First-principles data

r2SCAN on r2SCAN+rVV10 geometries run on a free-standing (011) film of 8 cation layers cut from polar orthorhombic (Pca21) Hf0.5Zr0.5O2, polar axis c, Hf and Zr in alternate planes, with 1 × (Cl⁻ added on the positive face and H⁺ added on the negative face) per 37 Å² cell (remark: not checked against measurements; the bare film is only metastable) finished: ΔE_rxn per pair of charges added to the faces (clean-slab reference, HCl consumed, exothermic if negative) = -3.207 eV
r2SCAN+rVV10 run on a free-standing (011) film of 8 cation layers cut from polar orthorhombic (Pca21) ZrO2, polar axis c, 1×2 cell, with 1 × (OH⁻ added on the positive face and H⁺ added on the negative face) per 76 Å² cell (remark: not checked against measurements; includes the effect of the field from its faces' net charge; the bare film is only metastable) finished: ΔE_rxn per pair of charges added to the faces (clean-slab reference, H₂O consumed, exothermic if negative) = -3.295 eV